DFT results

Within PBE0, K2SeBr6 (Fm-3m) (-0.5% uniaxial strain along [110]) is found to have a theoretical bandgap energy of 3.11 eV.